Calculated properties

[optB88-vdW//rev-vdW-DF2] the reaction CH2C(CH2)OH* → CH2C(CH)OH* + H* on Ni(111) (remark: not checked against measurements): surface reaction energy ΔE, each adsorbate in its own cell = -0.06 eV
[r²SCAN] bcc W(110) / Ti-terminated C49 TiSi2(010) junction, bottom layer first, 9 lower to 5 upper surface cells, strain at most 1.8%, close-packed rows parallel (remark: an idealized interface; a lower structure may exist): bottom W net Bader charge per unit interface area = -0.9 e/nm², net Bader charge per area of the upper TiSi2 = 0.9 e/nm²
[transition-state theory on optB88-vdW//r2SCAN+rVV10] amorphous Al2O3 surface bearing 7.2 OH groups per nm², reaction [C4H12NSi]* + Mo(C6H6)2 → [C4H12NSi]Mo(C6H6)* + C6H6 at a full inhibitor layer of bis(dimethylamino)dimethylsilane (bound by SiMe2(NMe2)2 + H* → SiC4H12N* + C2H7N; 1.8 per nm²), less one molecule per cell,, at a gas pressure of 10 Pa, in a 1.11 nm² simulation cell (remark: not checked against measurements; an unconfirmed saddle; one patch of a glass that a learned potential made; the slab has a lower form; with estimated vibrations): log10(k/s⁻¹) from the adsorbed state at 250 °C = -14.3
[r2SCAN-D4//ωB97X-D3(BJ)] gaseous Si(SiMe3)F3, name: trifluoro(trimethylsilyl)silane (remark: this method's mean absolute error is over its lab check's limit): first vertical ionization energy = 10.06 eV